First-principles data

Mo(NH2)(PF3)3* decomposition to Mo(NH)(PF3)3* + H* over Mo/N-terminated β-Mo2N(001) by r2SCAN+rVV10//rev-vdW-DF2 (remark: the same calculation in rev-vdW-DF2 missed its lab check) => forward barrier E_a,fwd, referenced to the adsorbed reactant 1.55 eV
an isolated pair of neutral B and K atoms, lowest electronic state found, the interaction energy over the bare nuclei's repulsion by scalar-relativistic r2SCAN (remark: not checked against measurements) => screening function φ(1.3 Å) 0.00786, screening function φ(1.4 Å) 0.00591, screening function φ(1.5 Å) 0.00442, screening function φ(1.6 Å) 0.00322, screening function φ(1.8 Å) 0.00133, screening function φ(2 Å) -7.68e-05
AlH(CH3)F(ads) → Al(CH3)F(ads) + H(ads) on Al-terminated RuAl(100) by RPBE//rev-vdW-DF2 => forward barrier E_a,fwd, referenced to the adsorbed reactant 0.97 eV, apparent activation barrier, referenced to the gas-phase reactant -0.80 eV
amorphous In-Zn-O with In:Zn = 1:5, O atom (bonded to 1 In and 3 Zn at 1.92 to 2.09 Å), sample 1, generated by quenching, no defect introduced by LAK on r2SCAN geometries (remark: such values missed their lab check; a learned potential made the glass) => ¹⁷O quadrupolar coupling constant C_Q 1.92 MHz
polar orthorhombic (Pca21) Hf0.5Zr0.5O2 with La on 6.25% of the cation sites and Ta on 6.25% of the cation sites, stress-free, one quasi-random Hf14Zr14La2Ta2O64 cell by r2SCAN+rVV10 => mean static relative permittivity at constant strain 24.8, static k value along the long a-axis at fixed strain 21.5, constant-strain static dielectric constant, b-axis component 27.1, κ along the polar axis c (static, fixed strain) 25.7
amorphous In-Zn-O with In:Zn = 1:3, O atom (bonded to 1 In and 3 Zn; 2.76 Å from the defect) at interstitial H (charge -1; as H on metal; nearest metals Zn at 1.6 Å, Zn at 1.8 Å, In at 2.2 Å, Zn at 2.6 Å and Zn at 3.4 Å) by LAK on r2SCAN geometries (remark: such values missed their lab check; a learned potential made the glass; usually not the lowest form at this charge; includes a lasting rearrangement of the glass) => ¹⁷O quadrupolar coupling constant C_Q 1.32 MHz
In-Ga-Zn oxide (amorphous, 2:1:2 metal atomic ratio), In atom (bonded to 5 O; 3.79 Å from the defect) at interstitial H (charge +1; as a hydroxyl; nearest metals In at 2.5 Å, Ga at 2.7 Å, In at 2.7 Å, In at 2.9 Å and Ga at 2.9 Å) by r²SCAN (remark: not checked against measurements; a learned potential made the glass; without the cell's charged background, about 0.2 eV higher per unit of positive charge; with the core hole its sign may differ) => initial-state In 1s core-level shift (CLS) from the mean In binding energy in the defect-free film -0.10 eV, initial-state indium 1s core-electron binding energy minus that of the same atom without the defect 0.01 eV
an O vacancy near the interface of amorphous Al2O3 on bixbyite In2O3(001), 5.1 Å into the amorphous Al2O3 from interface 2, total charge +1, reaction: H in the O vacancy → the vacancy + H on a nearby anion by r²SCAN (remark: one path at one site in one model; an end point may not be fully relaxed; not checked against measurements) => ΔE‡ (forward) 2.63 eV
gallium arsenide (space group F-43m, cubic), biaxial tension, ε_xx = ε_yy, σ_zz = 0, z ⊥ (110) by r²SCAN => mean in-plane true stress σ_∥ (biaxial ε = 12%) 11.8 GPa, mean in-plane true stress σ_∥ (biaxial ε = 14%) 12.4 GPa, mean in-plane true stress σ_∥ (biaxial ε = 16%) 12.6 GPa, mean in-plane true stress σ_∥ (biaxial ε = 18%) 12.6 GPa, mean in-plane true stress σ_∥ (biaxial ε = 20%) 12.3 GPa
molecular O2 interstitial defect in amorphous GaZnO (Ga/Zn = 2/1), site bordering a void, geometry at charge 0: spin-triplet O2, both O atoms without metal bonds by r²SCAN (remark: a learned potential made the glass; not checked against measurements, and a related check on crystals missed; one site in one model) => correlation energy U including structural relaxation 0.34 eV
antipolar orthorhombic (Pbca) ZrO2 with Si on 12.5% of the cation sites, with the dopants filling adjacent cation planes in turn, normal to the polar phase's c axis, Zr28Si4O64 periodic cell, no epitaxial constraint, relaxed lattice by GGA-PBEsol (remark: not checked against measurements) => shortest lattice parameter of the pseudocubic cell 5.012 Å, second-longest pseudocubic lattice parameter 5.042 Å, largest pseudocubic lattice parameter 5.215 Å
amorphous Ga-Zn-O with Ga:Zn = 1:2, Ga atom (bonded to 4 O; 2.36 Å from the defect) at interstitial H (charge +1; as a hydroxyl; nearest metals Ga at 2.4 Å, Zn at 2.4 Å, Zn at 2.4 Å, Zn at 2.7 Å and Zn at 2.9 Å) by HSE06 on r2SCAN geometries (remark: such values missed their lab check; a learned potential made the glass; includes a lasting rearrangement of the glass) => C_Q (e²qQ/h) of ⁷¹Ga 13.2 MHz